Relaxed structures from a DFT study of these cases:
- an As vacancy with added O near the interface of Al2O3 on cation-terminated In0.5Ga0.5As(001)
- an As vacancy near the interface of Al2O3 on cation-terminated In0.5Ga0.5As(001)

They can include metastable forms and reference structures, such as a clean host or a free molecule. Learned potentials proposed many of the starting structures, and made any amorphous part.

A periodic cell (Al58As47Ga28H2In28O99, net moment 1 μB), relaxed in r2SCAN:
262
Lattice="11.849 0 0 0 11.7451 0 0.4268 0.5867 31.418" pbc="T T T"
In 6.525 5.645 0.019
In 0.475 0.13 0.057
Ga 9.1 3.155 0.104
O 7.877 10.604 0.137
Ga 2.666 3.342 0.251
In 11.444 6.605 0.275
In 6.138 0.075 0.464
Ga 2.909 9.182 0.846
Ga 8.981 9.286 0.853
As 4.38 4.77 1.525
As 7.647 1.834 1.659
As 10.252 4.732 1.67
As 7.526 7.49 1.748
As 1.676 1.694 1.829
As 1.546 7.492 1.834
As 10.548 10.804 1.882
As 4.414 10.649 2.003
In 0.044 3.24 3.135
In 5.919 3.29 3.083
Ga 9.018 0.389 3.227
Ga 3.097 6.109 3.201
Ga 8.874 6.101 3.25
In 5.99 8.986 3.291
In 0.074 9.139 3.32
Ga 2.999 0.369 3.398
As 1.675 4.669 4.649
As 7.623 10.572 4.629
As 4.45 1.825 4.723
As 10.296 1.868 4.723
As 7.508 4.659 4.699
As 4.321 7.619 4.742
As 10.282 7.604 4.681
As 1.673 10.574 4.799
In 6.021 0.274 6.146
In 11.921 6.16 6.135
Ga 8.941 9.108 6.141
In 11.873 0.338 6.172
Ga 3.026 3.245 6.166
Ga 8.906 3.261 6.193
In 5.957 6.16 6.182
Ga 3.008 9.105 6.239
As 1.652 1.787 7.634
As 10.292 4.726 7.633
As 7.554 7.666 7.62
As 4.395 10.585 7.644
As 10.281 10.587 7.624
As 7.571 1.767 7.655
As 4.365 4.699 7.658
As 1.62 7.638 7.665
Ga 3.008 0.304 9.092
Ga 8.934 0.303 9.116
In 5.975 3.239 9.131
In 11.884 3.242 9.105
Ga 2.991 6.159 9.104
Ga 8.922 6.204 9.085
In 5.961 9.11 9.129
In 11.864 9.133 9.118
As 4.376 1.748 10.575
As 10.303 1.772 10.59
As 1.621 4.719 10.579
As 7.567 4.752 10.583
As 4.351 7.613 10.568
As 10.267 7.652 10.578
As 1.605 10.628 10.575
As 7.557 10.59 10.581
Ga 2.993 3.218 11.994
Ga 8.961 3.289 12.032
Ga 2.941 9.082 11.968
Ga 8.891 9.112 12.046
In 6.005 0.332 12.078
In 11.881 0.336 12.128
In 5.948 6.186 12.095
In 11.872 6.196 12.051
As 4.322 10.529 13.384
As 7.595 1.878 13.504
As 4.317 4.653 13.495
As 1.556 7.719 13.522
As 10.251 10.561 13.514
As 1.633 1.877 13.571
As 10.319 4.736 13.567
As 7.565 7.639 13.561
Ga 2.807 6.058 14.839
Ga 2.973 11.973 14.826
Ga 8.99 0.407 14.928
In 5.895 9.142 14.922
In 5.944 3.27 15.021
In 12.024 3.473 15.136
Ga 8.994 6.212 15.073
In 11.652 8.991 15.086
O 1.547 5.061 15.896
As 4.554 1.419 16.281
As 4.373 7.42 16.322
As 1.562 10.564 16.272
As 7.422 10.816 16.297
As 10.468 1.714 16.536
As 7.661 4.574 16.513
As 10.347 7.436 16.734
Ga 8.734 9.123 17.432
Ga 2.877 8.912 17.507
In 6.409 6.471 17.746
Ga 3.239 2.69 17.768
In 0.453 0.395 18.04
Ga 8.899 2.875 18.037
In 1.929 5.494 17.973
O 1.568 7.594 18.133
In 6.144 0.382 18.323
O 7.311 8.216 18.353
O 1.676 2.057 18.599
O 7.893 1.52 18.944
O 4.514 3.257 19
O 3.208 9.879 18.964
H 9.584 3.795 19.08
O 8.778 10.16 19.096
O 3.489 5.919 19.475
O 4.348 0.71 19.587
Al 0.895 8.197 19.621
O 0.885 4.608 19.659
Al 4.759 4.763 19.819
O 6.16 5.835 19.782
O 11.35 9.217 19.79
Al 7.282 9.317 19.753
O 5.893 10.383 19.762
O 11.703 11.683 19.977
Al 1.235 2.915 20.074
Al 10.196 10.632 20.106
Al 4.134 10.759 20.105
Al 4.456 2.188 20.635
O 11.845 7.019 20.636
Al 8.068 1.464 20.763
O 11.537 2.502 20.795
O 2.257 8.242 20.81
O 6.333 2.171 20.945
Al 3.183 6.794 20.963
O 9.637 0.52 21.104
O 2.69 2.909 21.084
Al 0.522 5.478 21.153
O 7.253 8.219 21.19
Al 6.287 6.713 21.347
O 4.843 4.008 21.416
Al 10.939 8.393 21.433
O 8.614 3.096 21.52
O 9.574 9.638 21.484
Al 11.483 0.824 21.611
O 3.237 10.58 21.736
Al 10.35 3.271 21.921
Al 6.791 3.67 21.947
O 2.196 5.619 21.903
O 4.623 6.924 21.933
O 7.422 11.917 21.949
O 11.006 4.912 22.149
O 4.365 1.127 22.201
Al 2.176 9.223 22.316
O 1.308 0.919 22.369
Al 3.132 4.069 22.433
O 6.995 5.439 22.361
O 9.866 7.413 22.491
Al 8.472 8.597 22.537
O 0.364 9.094 22.498
Al 6.05 1.057 22.64
Al 9.045 11.476 22.804
Al 2.906 12.024 22.836
O 10.919 11.465 23.037
O 11.076 2.34 23.24
O 6.569 2.687 23.392
Al 10.33 6.013 23.432
O 2.89 8.087 23.533
O 1.658 3.753 23.588
O 4.199 4.763 23.695
O 8.575 9.983 23.721
Al 1.107 2.055 23.777
Al 3.834 6.564 23.802
Al 11.883 10.264 23.815
O 8.9 1.173 23.948
O 7.607 7.707 23.855
Al 7.333 5.998 24.043
O 1.877 10.37 24
O 9.008 5.183 24.223
O 2.842 1.284 24.35
O 11.783 6.358 24.401
O 6.235 12.194 24.4
Al 7.398 1.763 24.619
Al 1.218 5.111 24.71
O 5.304 6.822 24.724
Al 10.37 1.686 24.887
Al 2.449 8.981 25.008
Al 8.201 8.95 25.13
O 12.145 1.452 25.222
Al 5.092 4.652 25.232
O 6.852 4.802 25.247
O 2.656 5.966 25.224
O 11.07 9.575 25.216
O 6.389 9.553 25.415
O 9.503 7.588 25.559
Al 8.591 4.148 25.704
Al 11.435 7.782 25.673
O 10.289 3.368 25.769
Al 3.73 1.469 25.879
Al 5.432 8.162 25.889
Al 6.117 11.229 25.88
O 4.669 3.032 25.96
O 7.879 2.532 26.077
O 1.289 8.329 26.141
O 3.759 8.774 26.148
O 9.792 0.511 26.277
O 1.078 4.316 26.295
O 4.609 11.818 26.553
O 8.63 9.718 26.712
Al 10.327 10.518 26.691
Al 0.777 1.063 26.84
O 4.568 5.37 26.885
Al 2.657 5.125 27.006
O 11.186 6.589 27.034
O 2.431 1.509 27.122
Al 11.461 3.682 27.084
Al 9.419 6.667 27.057
O 6.621 7.475 27.069
O 12.133 11.187 27.054
O 8.777 5.05 27.249
O 6.982 12.069 27.221
Al 8.502 1.284 27.373
Al 2.63 8.128 27.541
Al 4.891 3.677 27.728
O 11.585 2.087 27.864
O 1.954 6.485 27.951
Al 7.666 8.845 28.043
Al 5.637 6.341 28.108
O 3.139 3.835 28.201
O 10.855 9.465 28.211
O 4.204 7.593 28.346
Al 12.15 6.232 28.438
O 6.092 9.714 28.443
Al 5.441 12.132 28.363
O 4.943 2.115 28.478
O 8.858 2.679 28.539
O 6.31 4.623 28.451
O 8.899 7.471 28.473
Al 0.391 10.436 28.616
Al 8.055 4.231 28.715
O 11.788 4.519 28.674
O 1.991 9.544 28.653
Al 3.108 1.978 28.76
O 9.257 12.063 28.83
Al 10.573 1.443 29.223
O 3.736 11.922 29.151
Al 5.207 8.572 29.416
Al 10.023 8.489 29.465
O 8.467 9.512 29.528
O 6.184 7.112 29.737
O 11.471 7.203 29.675
Al 3.043 10.486 29.747
O 11.772 11.797 29.709
Al 8.091 11.169 29.793
O 6.535 12.039 29.837
O 1.743 2.161 29.915
Al 0.655 3.562 30.021
O 8.339 4.763 30.431
O 10.909 2.705 30.568
O 4.185 9.38 30.571
H 4.133 3.284 30.697
O 1.497 4.686 31.067
O 10.469 8.814 31.191
O 2.138 10.784 31.225

A periodic cell (Al58As47Ga28H2In28O99, charge +1), relaxed in r2SCAN:
262
Lattice="11.849 0 0 0 11.7451 0 0.4268 0.5867 31.418" pbc="T T T"
In 6.522 5.648 0.017
In 0.468 0.138 0.051
Ga 9.096 3.157 0.102
O 7.888 10.618 0.134
Ga 2.663 3.333 0.245
In 11.44 6.614 0.271
In 6.142 0.075 0.469
Ga 2.907 9.183 0.847
Ga 8.982 9.293 0.85
As 4.393 4.747 1.531
As 7.663 1.823 1.669
As 10.268 4.723 1.668
As 1.695 1.677 1.83
As 1.558 7.475 1.832
As 7.546 7.478 1.751
As 10.564 10.79 1.89
As 4.432 10.627 2.009
In 0.062 3.226 3.127
In 5.937 3.272 3.089
Ga 9.037 0.371 3.232
Ga 3.114 6.088 3.198
Ga 8.894 6.079 3.249
In 6.01 8.964 3.292
In 0.093 9.118 3.321
Ga 3.02 0.346 3.398
As 7.656 10.535 4.638
As 4.481 1.789 4.731
As 10.33 1.839 4.729
As 1.703 4.635 4.655
As 7.541 4.627 4.708
As 4.351 7.586 4.748
As 10.314 7.569 4.689
As 1.704 10.54 4.806
In 6.056 0.233 6.147
In 0.104 6.121 6.139
Ga 8.975 9.064 6.145
In 11.907 0.303 6.171
Ga 3.057 3.204 6.167
Ga 8.941 3.221 6.198
In 5.989 6.124 6.182
Ga 3.043 9.066 6.242
As 1.694 1.734 7.649
As 10.334 4.675 7.649
As 7.597 7.611 7.637
As 10.329 10.534 7.63
As 7.62 1.709 7.666
As 4.408 4.647 7.663
As 1.67 7.583 7.676
As 4.445 10.532 7.658
Ga 3.062 0.25 9.096
Ga 8.985 0.236 9.12
In 6.016 3.179 9.122
In 11.928 3.189 9.113
Ga 3.038 6.095 9.11
Ga 8.959 6.14 9.097
In 6.004 9.046 9.14
In 11.913 9.077 9.115
As 4.425 1.699 10.592
As 10.364 1.693 10.607
As 1.671 4.657 10.6
As 7.608 4.667 10.604
As 4.418 7.521 10.594
As 10.325 7.583 10.582
As 1.684 10.541 10.582
As 7.61 10.519 10.599
Ga 3.052 3.169 12.014
Ga 8.999 3.189 12.031
Ga 3.01 8.986 11.98
Ga 8.951 9.026 12.038
In 6.056 0.271 12.072
In 11.986 0.269 12.113
In 5.987 6.074 12.136
In 11.923 6.134 12.062
As 4.401 10.435 13.38
As 7.624 1.807 13.539
As 10.347 10.48 13.477
As 1.744 1.791 13.599
As 4.329 4.579 13.594
As 10.396 4.613 13.558
As 7.649 7.525 13.576
As 1.639 7.603 13.564
Ga 3.063 11.852 14.837
Ga 9.099 0.334 14.86
In 5.92 8.98 14.903
Ga 2.824 5.96 15.001
Ga 9.002 5.999 15.035
In 11.791 8.971 15.048
In 5.968 3.188 15.093
In 0.247 3.346 15.131
O 1.512 4.977 16.038
As 7.667 10.557 16.159
As 4.693 1.224 16.321
As 1.59 10.577 16.311
As 4.385 7.396 16.396
As 10.469 1.673 16.516
As 7.65 4.55 16.57
As 10.422 7.312 16.634
Ga 2.904 8.928 17.535
Ga 8.851 9.008 17.584
In 0.696 5.88 17.767
In 6.395 6.465 17.814
Ga 8.942 2.883 18.023
In 0.405 0.418 18.061
O 1.473 7.788 18.149
In 6.515 11.929 18.082
Ga 3.465 1.933 18.173
O 7.36 8.201 18.435
O 1.641 2.112 18.523
O 7.947 1.522 18.925
O 4.444 3.268 18.992
H 9.691 3.787 19.033
O 3.201 9.924 18.98
O 8.744 10.219 19.109
O 3.422 5.995 19.459
O 4.029 0.832 19.629
O 0.741 4.71 19.552
Al 0.907 8.369 19.684
O 5.888 10.532 19.688
Al 4.619 4.805 19.77
O 6.101 5.823 19.799
O 11.293 9.305 19.796
Al 7.245 9.372 19.796
Al 1.198 3.025 19.98
O 11.688 11.748 20.003
Al 4.09 10.855 20.102
Al 10.163 10.723 20.15
O 11.814 7.104 20.578
Al 4.426 2.292 20.698
Al 8.036 1.505 20.762
O 11.525 2.577 20.752
O 2.251 8.319 20.844
O 6.303 2.201 20.916
Al 3.142 6.832 20.927
O 9.612 0.572 21.107
O 2.609 3.014 21.053
Al 0.472 5.553 21.112
O 7.161 8.275 21.215
O 4.79 4.047 21.4
Al 6.21 6.734 21.354
Al 10.889 8.449 21.433
O 8.586 3.146 21.476
O 9.507 9.681 21.482
Al 11.469 0.917 21.641
O 3.242 10.628 21.752
Al 10.326 3.33 21.884
Al 6.75 3.717 21.919
O 2.118 5.674 21.875
O 7.393 11.941 21.933
O 4.56 6.963 21.954
O 10.967 4.976 22.117
O 4.349 1.18 22.197
O 1.299 0.968 22.371
Al 3.06 4.147 22.424
O 6.954 5.478 22.359
Al 2.167 9.276 22.356
O 9.825 7.455 22.476
O 0.334 9.141 22.481
Al 6.035 1.089 22.641
Al 8.421 8.633 22.551
Al 9.015 11.511 22.814
Al 2.891 12.074 22.838
O 10.89 11.5 23.031
O 11.051 2.355 23.182
O 6.554 2.721 23.363
Al 10.299 6.059 23.431
O 1.618 3.804 23.591
O 2.862 8.132 23.562
O 4.155 4.809 23.683
O 8.543 10.019 23.73
Al 1.104 2.1 23.778
Al 3.812 6.615 23.802
Al 11.853 10.299 23.814
O 8.869 1.22 23.932
O 7.582 7.736 23.866
Al 7.304 6.026 24.043
O 1.846 10.404 24.002
O 8.981 5.215 24.211
O 2.828 1.327 24.348
O 6.217 0.485 24.392
O 11.756 6.4 24.394
Al 7.369 1.811 24.615
Al 1.19 5.157 24.721
O 5.281 6.849 24.733
Al 10.345 1.716 24.871
Al 2.422 9.024 25.035
Al 8.177 8.977 25.143
O 12.12 1.489 25.203
Al 5.058 4.697 25.225
O 6.824 4.823 25.237
O 2.633 6.003 25.233
O 11.045 9.603 25.211
O 6.367 9.58 25.418
O 9.482 7.613 25.561
O 10.271 3.397 25.746
Al 8.569 4.178 25.697
Al 11.413 7.814 25.681
Al 3.716 1.502 25.881
O 4.649 3.067 25.948
Al 5.409 8.191 25.904
Al 6.098 11.259 25.873
O 7.86 2.563 26.074
O 1.262 8.363 26.159
O 3.738 8.806 26.164
O 9.77 0.536 26.254
O 1.054 4.346 26.297
O 4.591 11.845 26.543
O 8.613 9.744 26.719
Al 10.306 10.546 26.692
Al 0.756 1.091 26.824
O 4.55 5.396 26.888
Al 2.639 5.149 27.01
O 11.168 6.604 27.03
O 12.112 11.215 27.044
O 2.411 1.53 27.115
Al 11.435 3.708 27.079
Al 9.401 6.686 27.057
O 6.609 7.498 27.072
O 8.763 5.068 27.245
O 6.965 12.094 27.214
Al 8.487 1.304 27.364
Al 2.616 8.149 27.554
Al 4.878 3.7 27.72
O 11.563 2.108 27.85
O 1.94 6.506 27.958
Al 5.626 6.36 28.111
Al 7.656 8.864 28.051
O 3.123 3.852 28.197
O 10.846 9.481 28.203
O 4.195 7.612 28.349
O 6.299 4.641 28.448
Al 12.133 6.247 28.434
Al 5.433 12.153 28.365
O 4.928 2.134 28.463
O 8.849 2.693 28.533
O 8.887 7.487 28.475
O 6.086 9.733 28.451
Al 12.229 10.457 28.605
Al 8.042 4.243 28.713
O 11.772 4.534 28.676
O 1.98 9.569 28.656
Al 3.094 1.995 28.753
O 9.252 12.073 28.81
O 3.728 11.941 29.15
Al 10.562 1.459 29.214
Al 5.2 8.589 29.42
Al 10.019 8.505 29.463
O 8.464 9.528 29.532
O 6.175 7.126 29.742
O 11.459 7.215 29.673
O 11.762 11.813 29.704
Al 3.035 10.506 29.751
Al 8.091 11.187 29.79
O 6.535 12.062 29.838
O 1.731 2.171 29.911
Al 0.646 3.574 30.018
O 8.331 4.765 30.433
O 10.901 2.713 30.564
O 4.176 9.396 30.572
H 4.129 3.285 30.685
O 1.494 4.684 31.076
O 10.472 8.826 31.189
O 2.137 10.795 31.236

A periodic cell (Al58As47Ga28H2In28O99, charge +1), relaxed in r2SCAN:
262
Lattice="11.849 0 0 0 11.7451 0 0.4268 0.5867 31.418" pbc="T T T"
In 6.536 5.623 0.018
In 0.469 0.111 0.053
Ga 9.107 3.129 0.099
O 7.911 10.603 0.118
Ga 2.67 3.298 0.233
In 11.443 6.6 0.271
In 6.156 0.053 0.453
Ga 8.994 9.275 0.846
Ga 2.924 9.164 0.86
As 4.407 4.716 1.525
As 7.678 1.795 1.669
As 10.287 4.697 1.667
As 1.708 1.651 1.829
As 1.573 7.45 1.834
As 7.564 7.457 1.752
As 10.577 10.763 1.896
As 4.457 10.609 2.011
In 0.085 3.204 3.13
In 5.957 3.251 3.089
Ga 9.054 0.348 3.239
Ga 3.136 6.06 3.199
Ga 8.917 6.058 3.249
In 6.033 8.944 3.298
In 0.114 9.096 3.326
Ga 3.042 0.328 3.397
As 4.505 1.769 4.734
As 10.355 1.815 4.732
As 1.734 4.605 4.664
As 7.565 4.604 4.709
As 10.337 7.546 4.694
As 7.678 10.513 4.652
As 4.377 7.561 4.75
As 1.73 10.519 4.806
In 0.137 6.101 6.137
In 6.077 0.217 6.156
In 0.087 0.281 6.177
Ga 3.092 3.177 6.187
Ga 8.97 3.202 6.199
In 6.021 6.104 6.188
Ga 3.07 9.046 6.242
Ga 9.003 9.042 6.156
As 10.373 4.652 7.648
As 10.364 10.51 7.641
As 1.729 1.698 7.666
As 7.649 1.692 7.67
As 4.449 4.629 7.68
As 1.702 7.563 7.676
As 7.632 7.586 7.651
As 4.469 10.511 7.666
Ga 3.086 0.206 9.129
Ga 9.016 0.22 9.12
In 0.123 3.174 9.115
In 6.068 3.168 9.144
Ga 3.078 6.089 9.115
Ga 9.014 6.119 9.105
In 6.039 9.035 9.145
In 11.95 9.049 9.127
As 4.46 1.68 10.589
As 10.404 1.677 10.599
As 1.704 4.659 10.596
As 7.686 4.655 10.623
As 4.453 7.519 10.607
As 10.376 7.556 10.611
As 1.713 10.472 10.635
As 7.66 10.492 10.603
Ga 3.092 3.174 11.995
In 6.092 0.244 12.056
Ga 9.09 3.182 12.058
In 6.071 6.102 12.115
In 11.985 6.124 12.106
Ga 3.044 8.918 12.069
Ga 8.999 9.003 12.06
In 11.974 11.96 12.108
As 4.445 10.428 13.399
As 1.748 1.767 13.509
As 7.701 1.764 13.497
As 4.449 4.571 13.521
As 10.359 10.442 13.538
As 10.504 4.597 13.641
As 7.695 7.535 13.619
As 1.733 7.445 13.716
Ga 3.153 11.962 14.776
Ga 9.056 0.281 14.91
In 5.975 9.019 14.949
In 6.051 3.14 14.995
Ga 9.028 5.966 15.056
In 11.917 8.984 15.062
In 0.363 3.242 15.196
Ga 3.011 5.726 15.154
O 2.122 4.358 16.224
As 4.511 1.511 16.336
As 1.674 10.687 16.258
As 7.436 10.781 16.292
As 4.444 7.396 16.439
As 10.455 1.642 16.498
As 7.663 4.531 16.551
As 10.336 7.481 16.615
Ga 3.026 3.072 17.439
Ga 2.902 8.967 17.445
Ga 8.741 9.179 17.518
In 6.466 6.459 17.823
In 0.469 0.536 18.02
Ga 8.927 2.851 18.003
O 1.465 8.002 18.21
In 6.087 0.455 18.288
O 1.544 2.354 18.386
O 7.386 8.209 18.412
In 11.912 6.471 18.5
O 4.256 3.46 18.814
O 7.889 1.528 18.898
H 9.692 3.753 19.009
O 2.853 10.016 19.09
O 8.767 10.219 19.128
O 3.408 6.135 19.481
O 4.293 0.759 19.56
Al 1.366 9.075 19.608
O 0.685 4.795 19.659
Al 4.57 4.909 19.736
O 5.75 10.334 19.67
O 6.099 5.851 19.799
Al 7.232 9.361 19.777
Al 1.133 3.102 19.941
O 11.502 9.389 19.86
O 11.712 11.829 19.954
Al 10.212 10.726 20.135
Al 4.054 10.843 20.137
Al 4.347 2.31 20.518
O 11.677 7.015 20.553
Al 8.034 1.526 20.723
O 6.278 2.258 20.83
O 11.496 2.608 20.762
O 2.566 3.011 20.984
Al 3.108 6.872 20.98
O 2.225 8.353 20.967
O 9.614 0.563 21.094
O 7.198 8.264 21.201
O 4.732 4.057 21.308
Al 0.453 5.561 21.258
Al 6.206 6.757 21.361
Al 10.988 8.443 21.405
O 9.579 9.64 21.435
O 8.576 3.152 21.463
Al 11.459 0.944 21.638
O 3.215 10.653 21.79
Al 10.304 3.341 21.913
Al 6.721 3.734 21.867
O 2.122 5.697 21.94
O 7.363 11.973 21.875
O 4.556 6.977 21.977
O 4.305 1.264 22.123
O 10.953 4.961 22.233
O 1.286 0.975 22.366
Al 3.07 4.119 22.386
O 6.924 5.476 22.354
O 9.891 7.473 22.508
Al 8.479 8.612 22.516
O 0.35 9.115 22.549
Al 2.169 9.292 22.486
Al 5.99 1.127 22.567
Al 9.006 11.521 22.785
Al 2.9 12.148 22.801
O 10.887 11.491 23.024
O 11.037 2.332 23.183
O 6.53 2.727 23.308
Al 10.274 6.09 23.507
O 1.618 3.786 23.569
O 2.895 8.13 23.635
O 4.171 4.777 23.655
O 8.545 10.016 23.683
Al 1.083 2.094 23.78
Al 3.824 6.588 23.801
O 7.605 7.724 23.838
Al 11.83 10.29 23.844
O 8.846 1.212 23.908
Al 7.255 6.023 24.05
O 1.823 10.375 24.077
O 8.947 5.212 24.232
O 6.174 0.489 24.334
O 2.823 1.325 24.338
O 11.775 6.393 24.425
Al 7.336 1.81 24.565
Al 1.199 5.134 24.716
O 5.308 6.826 24.718
Al 10.327 1.689 24.863
Al 2.425 9.012 25.105
Al 8.186 8.967 25.105
O 12.108 1.466 25.202
Al 5.04 4.651 25.217
O 6.8 4.787 25.231
O 2.655 5.955 25.234
O 11.033 9.583 25.238
O 6.365 9.564 25.388
O 9.495 7.579 25.541
O 10.254 3.371 25.743
Al 8.545 4.154 25.69
Al 11.423 7.797 25.705
Al 6.085 11.25 25.819
Al 3.708 1.471 25.872
O 4.638 3.032 25.942
Al 5.417 8.173 25.892
O 7.84 2.53 26.042
O 9.758 0.507 26.232
O 1.264 8.335 26.211
O 3.75 8.763 26.217
O 1.053 4.31 26.286
O 4.579 11.806 26.511
O 8.606 9.709 26.702
Al 10.293 10.523 26.704
Al 0.749 1.061 26.82
O 4.549 5.363 26.888
Al 2.639 5.108 27.012
O 11.16 6.572 27.038
Al 9.394 6.655 27.044
O 2.405 1.494 27.107
Al 11.428 3.676 27.067
O 6.591 7.475 27.072
O 12.104 11.19 27.056
O 8.745 5.04 27.241
O 6.955 12.059 27.178
Al 8.472 1.277 27.335
Al 2.62 8.101 27.598
Al 4.878 3.664 27.719
O 11.556 2.078 27.844
O 1.935 6.456 27.969
Al 7.645 8.836 28.038
Al 5.618 6.33 28.118
O 3.124 3.81 28.194
O 10.84 9.45 28.205
Al 5.437 12.099 28.345
O 4.931 2.087 28.443
Al 12.125 6.208 28.438
O 4.185 7.558 28.405
O 6.071 9.708 28.444
O 8.825 2.656 28.517
O 6.29 4.611 28.459
O 8.881 7.462 28.459
Al 12.225 10.423 28.612
Al 3.098 1.951 28.743
Al 8.035 4.212 28.711
O 11.768 4.495 28.669
O 1.974 9.531 28.684
O 9.254 12.034 28.777
O 3.732 11.898 29.134
Al 10.559 1.419 29.204
Al 5.208 8.56 29.433
Al 10.01 8.471 29.456
O 8.454 9.496 29.522
O 6.203 7.107 29.742
O 11.449 7.178 29.676
O 11.753 11.778 29.712
Al 3.04 10.474 29.762
Al 8.1 11.158 29.776
O 6.545 12.031 29.821
O 1.734 2.128 29.903
Al 0.649 3.534 30.006
O 8.339 4.734 30.431
O 10.899 2.678 30.554
O 4.19 9.375 30.585
H 4.14 3.252 30.676
O 1.499 4.641 31.064
O 10.474 8.806 31.179
O 2.153 10.778 31.25
